First-principles data

derived from HSE06, and from the study of doping limits (r²SCAN, against HSE06's band edges) run on zinc blende Ge0.5Si0.5 finished: energy difference between the n-type and p-type doping limits = 3.26 eV
derived from HSE06+D3, and from the study of doping limits (r²SCAN, against HSE06's band edges) run on CuN2P (I-42d, tetragonal) finished: energy difference between the n-type and p-type doping limits = 2.33 eV
derived from HSE06, and from the study of doping limits (r²SCAN, against HSE06's band edges) run on SnN2 (Pa-3) finished: energy difference between the n-type and p-type doping limits = 2.44 eV
derived from HSE06, and from the study of doping limits (r²SCAN, against HSE06's band edges) run on MgTe3Zn2 (Imm2, orthorhombic) finished: energy difference between the n-type and p-type doping limits = 2.36 eV
derived from HSE06, and from the study of doping limits (r²SCAN, against HSE06's band edges) run on AuLaO2 (P63/mmc, hexagonal) finished: energy difference between the n-type and p-type doping limits = 2.10 eV
derived from HSE06, and from the study of doping limits (r²SCAN, against HSE06's band edges) run on As3In5Se3 (Cm, monoclinic) finished: energy difference between the n-type and p-type doping limits = 0.32 eV
derived from HSE06, and from the study of doping limits (r²SCAN, against HSE06's band edges) run on ZnO (zinc oxide) (F-43m, cubic) finished: energy difference between the n-type and p-type doping limits = 4.44 eV
derived from HSE06, and from the study of doping limits (r²SCAN, against HSE06's band edges) run on ordered Ga0.5Al0.5P (P-4m2, tetragonal) finished: energy difference between the n-type and p-type doping limits = 3.04 eV